Calculated properties

| Crystal | Symmetry | Case | Theory | Remark | Result |
|---|---|---|---|---|---|
| TaIrBa2Se6 | P-3m1, no. 164 | - | r²SCAN+rVV10 | - | mass density 7.18 g/cm³; signed distance to the hull of all other phases (positive above) 47 meV per atom; cohesive energy 5.02 eV/atom |
| PbK2O2 | Cm, no. 8 | - | r2SCAN meta-GGA | - | computed band gap 2.16 eV |
| BiTlPo2 | R-3m, no. 166 | - | r²SCAN+rVV10 | - | volume per atom 36.6 A^3/atom |
| Ba2Mg3CdSb4 | C222 | - | HSE06 hybrid DFT | - | computed lowest direct bandgap 0.95 eV |
| CoNiLa2O6 | R-3, no. 148 | transition: Curie | PBE force theorem | - | Curie–Weiss temperature from the magnetic force theorem 269 K |
| V2OCl2 | I4/mmm, no. 139 | - | r²SCAN+rVV10 | - | maximum magnetic moment on an individual atom 1.96 Bohr magnetons; Js 0.00 T; energy of the lowest non-ferromagnetic order relative to the ferromagnetic state -348.8 meV per magnetic atom |
| alpha-W2HfO8 | - | - | r²SCANh | - | heat of formation -2.66 eV/atom |
| AuTe2I | Pmma, no. 51 | - | DFT (PBE) | - | heat of formation -0.11 eV/atom |
| LiKGeF6 | R3, no. 146 | - | HSEsol | - | heat of formation -2.89 eV/atom |
| Cr3O8 | P-3, no. 147 | - | r²SCAN+U | - | computed lowest direct bandgap 0.60 eV |
| (C2H10N2)(Br2)Br2 | C2/m, no. 12 | - | r²SCAN+rVV10 | - | volume per atom 13.2 A^3/atom |
| Al2MgSb2Te | Imm2, no. 44 | - | HSEsol | - | computed lowest direct bandgap 2.30 eV; mass density 4.12 g/cm³; signed distance to the hull of all other phases (positive above) 64 meV per atom |
| TaCuCs2Se4 | C2, no. 5 | - | HSE06 hybrid DFT | - | heat of formation -1.14 eV/atom |
| Co4KO8 | P2_1/c, no. 14 | - | r2SCAN meta-GGA | the magnetic order is undecided | maximum magnetic moment on an individual atom 0.50 Bohr magnetons; Js 0.27 T; absolute DOS spin polarization at EF 100 % |
| InSBr | Pmn2_1, no. 31 | - | G₀W₀@r²SCAN | - | lowest direct QP gap from one-shot GW starting from r2SCAN 3.57 eV; energy difference between the lowest direct and fundamental quasiparticle gaps (G₀W₀, r²SCAN starting point) 0.02 eV |
| Ba4ScMo3F20 | P-1 | - | r²SCAN+U | - | heat of formation -3.58 eV/atom |